DFT-PBE run on O4 Ru1 Ti1 (Pmn2_1, no. 31), -0.75% [001] uniaxial strain (remark: doubtful) finished: density of states N(E) averaged over approximately EF ± 0.4 eV = 0.429 states/eV per atom, spin polarisation near the Fermi level = -12.31 %
PET-OMat-S (machine-learned potential) run on C1 Hf2 N6 Zr5 (Cm, no. 8), +1.2% equibiaxial strain in (001) finished: atomic volume = 12.3 A^3/atom
DFT (r2SCAN) run on Fe1 Ge2 Pt1 (P2_1, no. 4), -2.4% equibiaxial strain in (001) finished: net spin moment = 0.00 μ_B/atom
revPBE+D3(BJ) run on Bi1 Sb1 Te3 (R-3m, no. 166), R-3m chemical order, 0% hetero-pairs finished: atomic volume = 31.9 A^3/atom
DFT-PBEsol run on Nb1 Si8 W3 (Cmmm, no. 65), +2% [010] uniaxial strain finished: density of states N(E) averaged over approximately EF ± 0.4 eV = 0.243 states/eV per atom, strain energy = 7.355 meV per atom, uniaxial stress (tension positive) = 8.699 GPa
MACE-MPA-0+D3(BJ) (machine-learned potential) run on aluminum chloride oxide (AlOCl) (Pmmn, no. 59), +2% [100] uniaxial strain finished: lowest Γ-point phonon frequency excluding acoustic modes (imaginary reported as negative) = 111.9 cm-1
DFT-PBEsol run on N1 P1 Y2 (R-3m, no. 166), -0.8% [1-100] uniaxial strain finished: a-axis length = 3.633 angstrom, length of lattice vector c = 18.55 angstrom, ρ = 5.208 g/cc, average distance from each atom to its closest neighbor = 2.544 angstrom, minimum first-shell coordination distance d_min of Y = 2.480 angstrom, d_max from Y to its first coordination shell = 2.734 angstrom
PBE+U run on Mn1 O6 Se2 (P2_1/c, no. 14) finished: atomic volume = 14.7 A^3/atom
PBE+D3(BJ) run on GaB3N2P2 (P3m1) finished: density of states N(E) averaged over approximately EF ± 0.2 eV = 0.214 states/eV per atom
LDA (VWN) run on Mg2HgO3 (P-3m1) finished: CBM effective mass = 0.21 m_0
DFT (r2SCAN) run on FeCo2Mn (C2/m) finished: net spin moment = 2.46 μ_B/atom
MACE-MPA-0 (machine-learned potential) run on Ag2AlBC2 (P-6m2) (remark: doubtful: it relaxed to a cell whose proportions differ from the given one's by over 8%) finished: atomic volume = 12.9 A^3/atom
PBE+D3(BJ) run on Hf2Zr2S3Se5 (P3m1), +3% biaxial strain in the (0001) plane, other dimensions held finished: CBM effective mass = 0.55 m_0
DFT-PBEsol run on VFeNi6 (Fm-3m) finished: formation energy from the elements = -0.12 eV/atom
PET-OMat-S (machine-learned potential) run on ZrNbCN (P4/mmm), -0.5% biaxial strain in the (001) plane finished: strain energy = 1.093 meV per atom, average in-plane stress (tensile positive) = -2.972 GPa
DFT-PBEsol run on In4 N1 P1 Sb2 (R3m, no. 160), pressure: 1 GPa finished: density of states N(E) averaged over approximately EF ± 0.2 eV = 0.180 states/eV per atom